{"formula": "gaseous TeH(NHtBu)⁺", "case": "doublet, cation of: (tert-butylamido)hydridotellurium", "xc": "ωB97X-D3(BJ)", "remark": "the ion is at best metastable", "zero-point energy correction [eV]": 3.971}